* gas-phase dissociative ionization e⁻ + TeMe(SH) → TeMe⁺ + SH + 2 e⁻: ωB97M-V//ωB97X-D3(BJ) (remark: not checked against measurements) thermodynamic energy threshold E_thr at 0 K 10.54 eV
* gas-phase dissociative electron attachment e⁻ + ZrCl(OMe)2 → Zr(OMe)2 + Cl⁻: B2GP-PLYP-D3(BJ)//ωB97X-D3(BJ) (remark: not checked against measurements; a ground state's spin is unsure) thermodynamic energy threshold E_thr at 0 K 2.01 eV
* gas-phase dissociative ionization e⁻ + MoO(Me-amd)2 → Mo(Me-amd)2⁺ + O + 2 e⁻, Me-amd: N,N'-dimethylacetamidinato: r²SCAN-D4//ωB97X-D3(BJ) (remark: not checked against measurements) thermodynamic energy threshold E_thr at 0 K 12.39 eV
* gas-phase dissociative electron attachment e⁻ + GeH3Et → GeH3 + C2H5⁻: ωB97M-V//ωB97X-D3(BJ) (remark: not checked against measurements) thermodynamic energy threshold E_thr at 0 K 3.38 eV
* dissociative ionization of gas-phase TaH2F by electron impact to give TaH2⁺ + F + 2e⁻: ωB97M-V//ωB97X-D3(BJ) (remark: not checked against measurements) thermodynamic energy threshold E_thr at 0 K 14.24 eV
* the gas-phase dissociative ionization e⁻ + InH2I → InH2 + I⁺ + 2 e⁻: B2GP-PLYP-D3(BJ)//ωB97X-D3(BJ) (remark: not checked against measurements) thermodynamic energy threshold E_thr at 0 K 13.37 eV
* dissociative ionization of gaseous SiF2(NiPr2) by electron impact to give SiF2, rearranged NiPr2⁺ and 2 outgoing electrons: B2GP-PLYP-D3(BJ)//ωB97X-D3(BJ) (remark: not checked against measurements) thermodynamic energy threshold E_thr at 0 K 7.11 eV
* gas-phase dissociative ionization e⁻ + SiMe3(Me-amd) → SiMe2(Me-amd) + CH3⁺ + 2 e⁻, Me-amd: N,N'-dimethylacetamidinato: PBE0-D3(BJ)//ωB97X-D3(BJ) (remark: not checked against measurements) thermodynamic energy threshold E_thr at 0 K 13.40 eV
* gas-phase negative ion formation via e⁻ + CuI2 → CuI⁻ + I: B2GP-PLYP-D3(BJ)//ωB97X-D3(BJ) (remark: not checked against measurements; the double hybrid and the other functionals disagree) thermodynamic energy threshold E_thr at 0 K -0.66 eV
* gas-phase dissociative ionization e⁻ + OEt → HCHO + CH3⁺ + 2 e⁻, parent molecule: ethoxyl radical: CCSD(T)//ωB97X-D3(BJ) (remark: not checked against measurements; a structure keeps a stray imaginary mode) thermodynamic energy threshold E_thr at 0 K 10.27 eV
* electron-induced dipolar dissociation of gaseous AsOF2 into O⁻ and AsF2⁺: PBE0-D3(BJ)//ωB97X-D3(BJ) (remark: not checked against measurements) thermodynamic energy threshold E_thr at 0 K 11.15 eV
* the gas-phase ion-pair formation e⁻ + Ti(MeCp)Cl3 → Ti(MeCp)Cl2⁺ + Cl⁻ + e⁻: ωB97M-V//ωB97X-D3(BJ) (remark: not checked against measurements) thermodynamic energy threshold E_thr at 0 K 7.59 eV
* gas-phase dissociative ionization e⁻ + GeMe2(SiH3) → GeMe(SiH3)⁺ + CH3 + 2 e⁻: CCSD(T)//ωB97X-D3(BJ) (remark: not checked against measurements) thermodynamic energy threshold E_thr at 0 K 10.03 eV
* electron-induced loss of a singly charged hydrogen cation from gas-phase SnH3 leaving neutral SnH2 and 2 free electrons: PBE0-D3(BJ)//ωB97X-D3(BJ) (remark: not checked against measurements) thermodynamic energy threshold E_thr at 0 K 15.67 eV
* electron-induced dipolar dissociation of gaseous CH2FCF2 into H⁻ and C2HF3⁺, parent molecule: 1,1,2-trifluoroethyl radical: ωB97M-V//ωB97X-D3(BJ) (remark: not checked against measurements) thermodynamic energy threshold E_thr at 0 K 10.86 eV
* gas-phase dissociative electron attachment e⁻ + HfCp2F2 → HfCpF2 + Cp⁻: ωB97M-V//ωB97X-D3(BJ) (remark: not checked against measurements) thermodynamic energy threshold E_thr at 0 K 2.27 eV